At the r2SCAN level, an O vacancy with added S near the interface of monoclinic HfO2(001) on amorphous SiO2 (0.2 Å into the monoclinic HfO2 from interface 1) (remark: one site in one model; a metastable level in HSE06; the defect moves or rebonds away from this site; includes a wider rearrangement of the stack; the same calculation in HSE06 missed its lab check) shows a CTL (+2/+1) relative to the m-HfO$_2$ VBM of 2.08 eV and a CTL (+1/0) relative to the m-HfO$_2$ VBM of 1.20 eV.